Simulation summary

GGA-PBE predicts that MgZnNF in P3m1 has a frequency of the lowest Γ-point optical mode (negative values denote imaginary frequencies) of 112.4 cm^-1.